DFT results

## B-Ta2O5 in C2/c, Be on Ta's site
r²SCAN results
remark: this charge state isn't settled
nearest-neighbour distance dNN of Be (neighbour: O), charge 0: 1.57 Å
displacement of Be from the lattice site in charge state 0: 0.89 Å
nearest-neighbour distance dNN of Be (neighbour: O), charge -3: 1.53 Å
displacement of Be from the lattice site in charge state -3: 0.91 Å

## low-density amorphous InGaZnO4 (4.75 g/cm³), O atom (bonded to 2 In and 1 Ga; 3.08 Å from the defect) at an O vacancy holding one H (charge -1; as H on metal; the missing O was bonded to 2 In and 1 Ga; nearest metals Ga at 1.8 Å, In at 2.2 Å, Zn at 2.7 Å, Ga at 3.0 Å and In at 3.2 Å)
r²SCAN results
remark: such values missed their lab check; a learned potential made the glass; it may ionize in a larger cell; metals trap two of the electrons, and in HSE06 such forms are almost never as stable as charge +1
nuclear quadrupole coupling constant C_Q of ¹⁷O: 5.24 MHz
asymmetry parameter of the nuclear quadrupole interaction: 0.42

## O/Rh(111) at 0.25 ML coverage
RPBE results
remark: the added element's arrangement is assumed
work function Φ: 5.51 eV

## fluorinated wurtzite ZnO(0001), with 5.6 bridging F per nm², etch step *ZnF2 + *O + HF(g) + H2O(g) → *ZnF2-F + *O-H + H2O(g) (HF splitting its H-F bond over ZnF2 and O, with H2O as the proton's relay), 1.08 nm² cell
r²SCAN+rVV10 results
remark: the polar slab has an unscreened field
zero-point energy contribution to the activation energy from the adsorbed state: -0.10 eV
ZPE(TS) − ZPE(separated reactants): 0.10 eV
zero-point correction to the co-adsorption energy of both molecules before reaction: 0.20 eV

## net reaction Ni(PF3)4(g) + Si2H6(g) = NiSi2(s) + 4PF3(g) + 3H2(g)
CCSD(T) with measured sublimation enthalpies and rev-vdW-DF2's formation energy of the solid results
298 K reaction enthalpy: 0.09 eV

## aqueous cleavage of the Si-N bond of Si(SiH3)(NH2)2-NHSiH3 (a cluster model of silicon-rich nitride) by HF, associative pathway, 3 additional explicit waters, etchant concentration 1 mol/L
PBE0-D3(BJ)/SMD//B3LYP-D4 results
remark: this method missed its lab check
relative Gibbs energy of the pre-reactive complex (25 °C, separated reactants as zero): 1.2 kJ/mol
Gibbs energy change from the separated reactants to the first intermediate (adduct) at 25 °C: -42.9 kJ/mol
Gibbs energy ΔG of the 2nd intermediate (addition complex) relative to the infinitely separated reactants at 25 °C: -3.0 kJ/mol
Gibbs energy of the third activated complex (Si-O bond forming) minus the summed Gibbs energies of the individual reactants at 25 °C: 29.3 kJ/mol
Int3 adduct free energy vs. free reactants (25 °C): -40.2 kJ/mol
Gibbs free energy of the fourth intermediate (adduct) relative to the separated reactants at 25 °C: -11.6 kJ/mol

## monoclinic HfO2 in P21/c, S on O's site, on the O site with 3 Hf neighbours at a mean 2.08 Å, net spin 0 μB at charge +6 and 1 μB at charge +5, in a metastable form at charge +6
HSE results
remark: it has rearranged away from the named sites; the same atoms are lower as another defect; one charge is never the lowest (negative U); an unsure charge correction; the host also self-traps holes; such energies were too low in their lab check
vertical optical ionization energy, hole to the valence band, initial charge state +6: 3.73 eV

## Mo in Im-3m, #229, substrate-free layer, 0.47 nm thick, parallel to the (100) plane, [011] transport, 3 ML slab, 300 K
RPBE on rescaled r²SCAN geometries results
remark: not checked against measurements
width-normalized ballistic conductance at ΔEF = -0.2 eV: 9.44 G₀/nm
width-normalized ballistic conductance at ΔEF = -0.1 eV: 8.80 G₀/nm
width-normalized ballistic conductance at ΔEF = +0.1 eV: 8.81 G₀/nm
width-normalized ballistic conductance at ΔEF = +0.2 eV: 9.36 G₀/nm

## OH-covered amorphous SiO2 (4.1 nm⁻²), etch step (*O)3SiF + HF(g) + HF(g) → (*O)2SiF2 + *OH + HF(g) (HF breaking the Si-O back bond, with a second HF as the proton's relay), one Si at the site coordinated before the step to F at 1.56 Å and O at 1.61, 1.62 and 1.63 Å, 1.45 nm² simulation cell
r²SCAN+rVV10 results
remark: one patch of a glass that a learned potential made; one site of one small amorphous model; the surface is metastable, as it has a lower form
net Bader charge on the reacting O atom at the saddle point: -1.60 e
net Bader charge on the reacting Si atom at the saddle point: 3.37 e

## SiClF3(ads) → SiClF2(ads) + F(ads) on Si-terminated IrSi(011) (axes b < a < c)
harmonic transition-state theory on RPBE//rev-vdW-DF2 results
remark: the reactant is unbound in this method, so this means little
log10 of the forward rate constant in s⁻¹ at 200 °C: 1.4
log10 of the forward rate constant in s⁻¹ at 300 °C: 3.2
log10 of the forward rate constant in s⁻¹ at 400 °C: 4.5

## amorphous InGaZnO_x (In/Ga/Zn molar ratio 5/1/6), O atom (neighbours In at 2.09 Å (which has 4 O), In at 2.15 Å (5 O), In at 2.21 Å (5 O), In at 2.44 Å (6 O); 1.77 Å from the defect) at an O vacancy (charge +2; the missing O was bonded to 4 In; nearest metals In at 1.7 Å, In at 2.1 Å, In at 2.3 Å, In at 2.5 Å and Zn at 3.2 Å)
LAK ΔSCF on r²SCAN geometries results
remark: not checked against measurements; a learned potential made the glass; includes a lasting rearrangement of the glass; without the cell's charged background, about 0.2 eV higher per unit of positive charge
ΔEB(O 1s) with respect to the pristine-film O average: 0.40 eV

## gas-phase reaction Sn(CH2tBu)Cl3 → SnCl3 + CH2tBu
ωB97M-V//PBE0-D3(BJ) results
BDE at 298 K: 283.1 kJ/mol
reaction free energy at 298 K and 1 bar: 225 kJ/mol
reaction free energy at 500 K and 1 bar: 183 kJ/mol
reaction free energy at 700 K and 1 bar: 141 kJ/mol